Calculated properties

With PBEsol, we obtain for perovskite KCoF3 (space group #221) (remark: doubtful) an electronic DOS in a window of about ±0.4 eV centered on the Fermi energy of 0.770 states/eV per atom.
With PBEsol, we obtain for InAl5N5Sb (space group #156) an electronic DOS in a window of about ±0.4 eV centered on the Fermi energy of 0.128 states/eV per atom.
Calculations on V5MoN6 (space group #187) with PBE yield an electronic DOS in a window of about ±0.4 eV centered on the Fermi energy of 0.261 states/eV per atom.
With PBEsol, we obtain for ordered W0.5Mo0.5Al5 (space group #149) (-1% [11-20] uniaxial strain) an electronic DOS in a window of about ±0.4 eV centered on the Fermi energy of 0.190 states/eV per atom, a strain energy per atom of 1.087 meV per atom and a uniaxial stress σ (positive in tension) of -2.249 GPa.
Calculations on Hf4ZrNbN6 (space group #156) ((0001) in-plane biaxial strain of +3%) with PBE yield an electronic DOS in a window of about ±0.4 eV centered on the Fermi energy of 0.334 states/eV per atom, a strain energy per atom of 25.91 meV per atom and an average in-plane normal stress (+ tensile, − compressive) of 11.84 GPa.
With PBEsol, we obtain for NiRhCo (space group #156) (remark: doubtful) an electronic DOS in a window of about ±0.4 eV centered on the Fermi energy of 1.438 states/eV per atom and a largest atomic spin magnetic moment of 1.723 μB.
Calculations on Fe7Pt8Ni (space group #65) (-3% biaxial strain in (001), no Poisson relaxation) with PBEsol yield an electronic DOS in a window of about ±0.4 eV centered on the Fermi energy of 0.913 states/eV per atom, a spin polarisation of the electronic states near the Fermi level of -21.42 %, a largest atomic spin magnetic moment of 2.775 μB, a strain energy per atom of 46.57 meV per atom and an average in-plane normal stress (+ tensile, − compressive) of -19.97 GPa.
Calculations on WMo2N3 (space group #36) (P = 10 GPa) with optB88-vdW yield an electronic DOS in a window of about ±0.4 eV centered on the Fermi energy of 0.458 states/eV per atom.